{"formula": "La2YScP4", "sg": "P2/m, no. 10", "xc": "DFT-r2SCAN", "remark": "metallic, and in good metals electrons carry most of the heat", "Pugh's ratio B/G": 1.57, "longitudinal wave speed cL [km s⁻¹]": 5.81, "vt [km s⁻¹]": 3.41, "mean sound velocity vm [km s⁻¹]": 3.78, "TD [K]": 389, "theoretical minimum κL [W m-1 K-1]": 0.84}
{"formula": "Y4GeSeS2", "sg": "P2/m", "xc": "DFT-r2SCAN", "unscreened Drude plasma energy [eV]": 4.33, "smallest eigenvalue of the unscreened plasma frequency tensor [eV]": 3.98, "lowest bulk plasmon energy [eV]": 17.18, "solar absorptivity of the opaque material [%]": 55, "visible light transmittance of a 10 nm film [%]": 54, "spectral width of the indefinite-permittivity range [eV]": 0.00}
{"formula": "NaBiIn4S8", "sg": "R3m, no. 160", "xc": "r2SCAN+rVV10 shifted to the HSE06 gap", "n(0)": 2.60, "high-frequency dielectric constant": 6.74, "optical constant n at 589 nm": 2.90, "double refraction at long wavelengths": 0.058, "birefringence Δn at 589 nm": 0.130, "photon energy hν at the 1 per micron onset of direct absorption [eV]": 1.92}
{"formula": "Gd3TaO7", "sg": "C2221", "xc": "DFT-r2SCAN", "5d orbital population per Gd atom (occupied states)": 1.1, "occupied Gd 5d band centre relative to the VBM [eV]": -2.52, "4f orbital population per Gd atom (occupied states)": 7.1, "occupied Gd 4f band centre relative to the VBM [eV]": -2.29, "5d orbital population per Ta atom (occupied states)": 2.3, "occupied Ta 5d band centre relative to the VBM [eV]": -3.99}
{"formula": "Y2AgNpO8", "sg": "C2/m, no. 12", "xc": "DFT-r2SCAN", "remark": "Its Ag is formally divalent, but has no moment here. Opposed spins weren't tried, and may lie lower and have a far wider gap, so this state and its values may be false", "DOS effective mass md* of the conduction band [mₑ]": 29, "effective density of states in the conduction band at 300 K [per cm³]": 3.9e+21, "energy of the next conduction band above the lowest one [eV]": 0.00, "effective mass of a hole (m*h) [mₑ]": 3.5, "hole DOS mass mdh [mₑ]": 4.2, "effective DOS Nv (T = 300 K) [per cm³]": 2.2e+20}
{"formula": "In4Ga2Bi3", "sg": "P-1", "xc": "r2SCAN+rVV10", "DOS(EF) [per eV per atom]": 0.36}
{"formula": "C21H16O3", "sg": "P21, no. 4", "xc": "r2SCAN+rVV10", "shortest C–H bond length [Å]": 1.08, "shortest C–O bond length [Å]": 1.21, "nearest-neighbour spacing d(C–C) [Å]": 1.37}
{"formula": "AgSbP2S6", "sg": "P-1, no. 2", "xc": "r2SCAN+rVV10", "effective mass of electrons in the layer plane [mₑ]": 0.44, "DOS effective mass md* of the conduction band [mₑ]": 0.52, "effective density of states in the conduction band at 300 K [per cm³]": 9.5e+18, "energy of the next conduction band above the lowest one [eV]": 0.88, "effective mass of a hole (m*h) [mₑ]": 2.1, "in-plane effective mass of holes [mₑ]": 2.1}
{"formula": "3R-LiTiS2", "xc": "DFT-r2SCAN", "net spin moment [μ_B/atom]": 0.00}
{"formula": "CrI2·2H2O", "sg": "C2/m, no. 12", "xc": "r2SCAN+U+rVV10", "net spin moment [μ_B/atom]": 0.44}
{"formula": "Sc8AlC4", "sg": "I4/m, no. 87", "xc": "DFT-r2SCAN", "site-projected magnetic moment of Al [Bohr magnetons]": -0.08, "site-projected magnetic moment of C [Bohr magnetons]": -0.03}
{"formula": "LaCuSnS3", "sg": "P21/m, no. 11", "xc": "DFT-r2SCAN", "formation energy relative to the convex hull [meV/atom]": 76, "atomization energy per atom [eV/atom]": 4.55, "theoretical density [g/cm³]": 4.82, "formation energy per atom including spin-orbit coupling [eV/atom]": -1.223}